r2SCAN+rVV10 gives the etch step (*O)2SiF2 + H2(g) → (*O)SiHF2 + *OH (H2 breaking the Si-O back bond) on α-quartz SiO2(0001) with a silanol number of 9.7 OH/nm² (all geminal) (in-plane cell area of 1.44 nm²) a highest occupied level of the slab (before the step, relative to vacuum) of -8.17 eV, a lowest unoccupied level of the slab (before the step, relative to vacuum) of -1.95 eV and a change in the cell's outward dipole (at the transition state, from the surface before the step) of 0.05 e Å.

r2SCAN+rVV10 predicts that a full inhibitor layer of trimethoxy(phenyl)silane (bound by SiPh(OMe)3 + H* → SiC8H11O2* + CH4O) on amorphous HfO2 surface bearing 6.7 OH groups per nm² (1.19 nm² periodic slab, molecular surface concentration 2.5 nm⁻²) (remark: one patch of a glass that a learned potential made; sensitive to the site) has a highest occupied level of the slab (relative to vacuum) of -5.04 eV and a lowest unoccupied level of the slab (relative to vacuum) of -1.24 eV.

r2SCAN+rVV10 gives the etch step (*Si)3Si(OH) + HF(g) → (*Si)2SiF(OH) + *SiH (HF breaking the Si-Si back bond) on Si(111), with one H on each top Si atom (1.15 nm² cell) (remark: its k-points omit Γ, so the gap may be too wide) a highest occupied level of the slab (before the step, relative to vacuum) of -4.98 eV and a lowest unoccupied level of the slab (before the step, relative to vacuum) of -3.56 eV.

r2SCAN+rVV10 predicts that the Si0.5Ge0.5(100) (2×1) reconstruction with one H on each atom of the dimers (cell area 1.23 nm²) (remark: one random arrangement of the alloy) has a highest occupied level of the slab (relative to vacuum) of -5.04 eV and a lowest unoccupied level of the slab (relative to vacuum) of -3.58 eV.

r2SCAN+rVV10 gives the etch step (*N)(*O)2SiF + HF(g) → (*O)2SiF2 + *NH (HF breaking the Si-N back bond, with a neighbouring group of the surface as the proton's relay) on a-Si2N2O with coverages of 1.7 nm⁻² for NH2, 3.4 nm⁻² for OH and 3.4 nm⁻² for NH (at the Si that starts bonded to F at 1.59, O at 1.62, O at 1.62 and N at 1.70 Å, whose 1.70 Å bond breaks, 1.18 nm² cell) (remark: one patch of a glass that a learned potential made; one site of one small amorphous model; the surface is metastable, as it has a lower form) a highest occupied level of the slab (before the step, relative to vacuum) of -6.01 eV and a lowest unoccupied level of the slab (before the step, relative to vacuum) of -1.52 eV.

r2SCAN+rVV10 predicts that hydroxylated wurtzite ZnO(0001) with 5.6 bridging OH per nm², in which 5.5 OH per nm² have been swapped for Cl (cell area 1.08 nm²) (remark: the polar slab has an unscreened field) has a highest occupied level of the slab (relative to vacuum) of -7.37 eV and a lowest unoccupied level of the slab (relative to vacuum) of -5.63 eV.

r2SCAN+rVV10 gives the etch step *Al + *OH + HF(g) + NH3(g) → *Al-F + H2O(g) + NH3(g) (HF turning OH into H2O, with NH3 as the proton's relay) on OH/H2O-terminated AlN(0001) (3:1 ratio, all topmost Al sites occupied) (in-plane cell area of 1.00 nm²) (remark: one edge is a state of the slab's back; the polar slab has an unscreened field; the surface is metastable, as it has a lower form) a highest occupied level of the slab (before the step, relative to vacuum) of -6.93 eV and a lowest unoccupied level of the slab (before the step, relative to vacuum) of -3.46 eV.

r2SCAN+rVV10 predicts that Br-substituted anatase TiO2(101), with 0.9 O/nm² of the initially bare surface replaced by 2 Br per O (cell area 1.16 nm²) has a highest occupied level of the slab (relative to vacuum) of -7.31 eV and a lowest unoccupied level of the slab (relative to vacuum) of -5.46 eV.

r2SCAN+rVV10 gives the reaction N-H* + SiH2Cl2 → N-SiHCl2* + H2 (first ligand exchange) on β-Si3N4(0001) with 6.0 NH2 and 6.0 NH per nm² (1.50 nm² cell) (remark: other bonds change too) a highest occupied level of the slab (after the step, with any gaseous product gone, relative to vacuum) of -4.79 eV, a lowest unoccupied level of the slab (after the step, with any gaseous product gone, relative to vacuum) of -0.76 eV and a change in the cell's outward dipole (after the step, with any gaseous product gone, from the surface before the step) of -0.45 e Å.

r2SCAN+rVV10 gives monolayer MoS2 with 5.7 × 10¹⁴ cm⁻² of adsorbed oxygen (cell area 1.40 nm²) (remark: a rebuilt layer, which a real surface needn't reach) a highest occupied level of the slab (relative to vacuum) of -7.52 eV and a lowest unoccupied level of the slab (relative to vacuum) of -6.92 eV.

r2SCAN+rVV10 predicts that the reaction O-H* + SiHCl3 → O-SiHCl2* + HCl (first ligand exchange) on a-InGaZnO4 slab with a surface OH concentration of 6.9 per nm² (simulation cell of area 1.16 nm²) (remark: one patch of a glass that a learned potential made) has a highest occupied level of the slab (before the step, relative to vacuum) of -5.86 eV, a lowest unoccupied level of the slab (before the step, relative to vacuum) of -3.99 eV and a change in the cell's outward dipole (at the transition state, from the surface before the step) of -0.40 e Å.

HSE06-D3(BJ)//r2SCAN+rVV10 predicts that NiCl2(10-14) with one added NiCl2 unit (cell area 1.44 nm²) has a highest occupied level of the slab (relative to vacuum) of -8.11 eV and a lowest unoccupied level of the slab (relative to vacuum) of -4.64 eV.

r2SCAN+rVV10 gives the reaction InCH3(g) → InCH3* (adsorption of a growth species) on hydrogen-terminated (001) surface of InP with 2×2 periodicity (one H on each dimer, 1.39 nm² cell) (remark: its k-points omit Γ, so the gap may be too wide) a highest occupied level of the slab (before adsorption, relative to vacuum) of -5.05 eV, a lowest unoccupied level of the slab (before adsorption, relative to vacuum) of -3.59 eV, a highest occupied level of the slab (with the molecule adsorbed, relative to vacuum) of -4.88 eV and a lowest unoccupied level of the slab (with the molecule adsorbed, relative to vacuum) of -3.58 eV.

r2SCAN+rVV10 predicts that a full inhibitor layer of aniline (bound by aniline → C6H6N* + H*) on bare amorphous Al2O3 surface (1.11 nm² periodic slab, molecular surface concentration 2.7 nm⁻²) (remark: one patch of a glass that a learned potential made) has a highest occupied level of the slab (relative to vacuum) of -4.69 eV and a lowest unoccupied level of the slab (relative to vacuum) of -1.76 eV.

r2SCAN+rVV10 gives the etch step (*Ge)GeF3 + HF(g) → *GeH + GeF4(g) (HF breaking the last Ge-Ge back bond; once the site has reacted with 2 HF) on Ge(111) surface with each topmost Ge atom bonded to one H atom (in-plane cell area of 1.25 nm²) (remark: its k-points omit Γ, so the gap may be too wide) a highest occupied level of the slab (before the step, relative to vacuum) of -5.44 eV and a lowest unoccupied level of the slab (before the step, relative to vacuum) of -3.98 eV.

HSE06-D3(BJ)//r2SCAN+rVV10 gives bare bixbyite Sc2O3(111) (1.67 nm² cell) a highest occupied level of the slab (relative to vacuum) of -7.08 eV and a lowest unoccupied level of the slab (relative to vacuum) of -1.97 eV.

HSE06//r2SCAN+rVV10 gives the (111) surface of cubic bixbyite In2O3, initially clean, after substitution of 2 F for each of 0.6 O atoms per nm² (cell area 1.78 nm²) a highest occupied level of the slab (relative to vacuum) of -7.33 eV and a lowest unoccupied level of the slab (relative to vacuum) of -4.94 eV.

r2SCAN+rVV10 predicts that GaAs (110) surface, bare before adsorption, with 17.7 × 10¹⁴ Cl atoms/cm² adsorbed (cell area 1.35 nm²) (remark: a rebuilt layer, which a real surface needn't reach; this method missed its lab check on level shifts) has a highest occupied level of the slab (relative to vacuum) of -6.51 eV and a lowest unoccupied level of the slab (relative to vacuum) of -5.51 eV.

r2SCAN+rVV10 gives a neutral In atom on Al's site in H-covered AlN(0001) (H on three top atoms in four, 1.00 nm² cell) (remark: includes a rearrangement of the surface; its k-points omit Γ, so the gap may be too wide) a highest occupied level of the slab (with In in the third atomic layer, relative to vacuum) of -8.03 eV, a lowest unoccupied level of the slab (with In in the third atomic layer, relative to vacuum) of -4.21 eV, a highest occupied level of the slab (with In in the fifth atomic layer, relative to vacuum) of -8.11 eV and a lowest unoccupied level of the slab (with In in the fifth atomic layer, relative to vacuum) of -4.33 eV.

r2SCAN+rVV10 gives the reaction O-H* + HfCp(NMe2)3 → O-Hf(C5H5)(NMe2)2* + HNMe2 (first ligand exchange) on a-Ta2O5 slab with a surface OH concentration of 4.7 per nm² (simulation cell of area 1.27 nm²) (remark: one patch of a glass that a learned potential made) a highest occupied level of the slab (before the step, relative to vacuum) of -6.64 eV, a lowest unoccupied level of the slab (before the step, relative to vacuum) of -2.91 eV, a highest occupied level of the slab (after the step, with any gaseous product gone, relative to vacuum) of -4.89 eV and a lowest unoccupied level of the slab (after the step, with any gaseous product gone, relative to vacuum) of -2.44 eV.

r2SCAN+rVV10 gives the reaction Al(CH3)3(g) → Al(CH3)2* + CH3* (dissociative adsorption; Al(CH3)2 goes to the P atom and CH3 to the Ga atom) at two bonded surface atoms (bare Ga and bare P) on clean GaP(110) surface (simulation cell of area 1.25 nm²) (remark: its k-points omit Γ, so the gap may be too wide) a highest occupied level of the slab (before the step, relative to vacuum) of -5.79 eV and a lowest unoccupied level of the slab (before the step, relative to vacuum) of -3.92 eV.

r2SCAN+rVV10 predicts that a full inhibitor layer of butylphosphonic acid (bound by BuPO3H2 + OH* → PC4H10O3* + H2O) on hydroxylated m-ZrO2(-111), bridging OH coverage 4.5 nm⁻² (1.33 nm² periodic slab, molecular surface concentration 4.5 nm⁻²) has a highest occupied level of the slab (relative to vacuum) of -5.82 eV and a lowest unoccupied level of the slab (relative to vacuum) of -1.47 eV.

r2SCAN+rVV10 gives the surface site with coordination number 5 on α-AlF3(01-12) (cell area 1.92 nm²) a highest occupied level of the slab (relative to vacuum) of -10.18 eV and a lowest unoccupied level of the slab (relative to vacuum) of -3.42 eV.

r2SCAN+rVV10 predicts that GaF3(01-12) with one added GaF3 unit (cell area 2.01 nm²) has a highest occupied level of the slab (relative to vacuum) of -10.18 eV and a lowest unoccupied level of the slab (relative to vacuum) of -5.71 eV.